| Compound | Symmetry | Case | Functional | Remark | Result | expt. |
|---|---|---|---|---|---|---|
| AuYSi | P31m | neutral Si monovacancy (next to 6 Au and 3 Y), relative to the pure elements, supercell of 27 atoms | DFT-PBEsol | - | E_f 0.94 eV | - |
| IrMoRe₂Ta₄ | Pmmm | - | DFT-r2SCAN | - | heat of formation -0.45 eV per atom | - |
| Sc₂PAs | P4/mmm | neutral interstitial Li atom, relative to the pure elements, supercell of 32 atoms | DFT-HSE06 | doubtful: it includes the strain energy of another functional's geometry | E_f 0.59 eV | - |
| Na₂FrAsS₄ | I4̄2m | - | DFT-PBEsol | - | atomic volume 28.4 Å3/atom | - |
| Zr2N | I41/amd | (110) surface, 7.9 Å film | PET-OMat-S (machine-learned potential) | - | surface formation energy 2.06 J/m² | - |
| MoWNb₂Se₈ | P3m1 | neutral Se monovacancy (site 4 of 8), simulation box of 36 atoms | GFN1-xTB (tight binding) | doubtful: it relaxed to a cell whose proportions differ from the given one's by over 8% | density of states within about 0.4 eV of the Fermi energy 0.589 states/eV per atom | - |
| Bi₄Sc₅Se | I4/mmm | - | DFT-PBEsol | - | elastic constant C33 157.9 GPa; elastic constant C44 23.99 GPa; Hill-averaged Poisson ratio 0.275; longitudinal wave speed cL in a polycrystal 3.896 km s⁻¹; vt (polycrystal) 2.171 km s⁻¹; elastic Debye temperature θD 246.4 K | - |
| DyPd2Pb | Fm-3m | - | DFT-r2SCAN | - | atomic volume 20.1 Å3/atom | - |
| NiIr₉Fe₂ | P4/mmm | - | DFT-r2SCAN | - | density of states within about 0.4 eV of the Fermi energy 1.135 states/eV per atom | - |
| α-Ga₂O₃ | - | substitutional B on the Ga site, 1 of 16 replaced | DFT-r2SCAN | - | a-axis length 4.946 Å; cell length c 13.58 Å; ⟨d⟩ from the doped site to its 6 NNs 2.138 Å; volumetric strain based on volume per atom -0.536 % | - |
| Ru₂O₅ | C2/m | (001)-oriented surface, 9.7 Å thick | WC | - | density of states within about 0.2 eV of the Fermi energy 0.607 states/eV per atom | - |
| AsSBr | P2₁/m | substitutional Ge on the As site, 1 of 8 replaced | r²SCAN+D3(BJ) | doubtful: a missing or small moment may come from starting with too little spin, or none | calculated widest band gap in the vicinity of the Fermi level 1.188 eV; calculated HOMO-LUMO gap 0.000 eV | undoped AsSBr (phase not stated): optical gap = 2.67 eV (absorption edge) |
| TiWTa₅C₇ | R3m | - | r²SCAN+D3(BJ)-ATM | - | heat of formation -0.67 eV per atom | - |
| In₆AsP₅ | P31m | - | DFT-r2SCAN | - | hole effective mass mh* harmonically averaged over directions 0.180 mₑ; Hill-averaged shear modulus GH 33.25 GPa; Hill-averaged Young's modulus 85.48 GPa; alloy formation enthalpy from the P63mc parent compounds InP and InAs 1.784 meV/atom; Hill-averaged Poisson ratio 0.285; hardness (Vickers, empirical estimate) 5.021 GPa | - |
| La₂SeF₂Cl₂ | R3̄m | free-standing 2D crystal, 1L | r²SCAN+D3(BJ) | - | effective mass of electrons 0.86 mₑ | - |
| AlNi₄ | Imma | (001)-oriented surface, 5.9 Å thick | DFT-HSE06 | doubtful: the cells may be in different spin or electronic states, so their differences needn't come from the stated change | net spin moment 0.60 μ_B/atom | - |